r2SCAN meta-GGA run on GdCoGe₃ (I4mm) finished: largest atomic moment = 7.06 μB, magnetisation = 0.00 T, size of the spin polarisation at Fermi level = 0.0 %, lead of parallel spins over the best other order = -6 meV per magnetic atom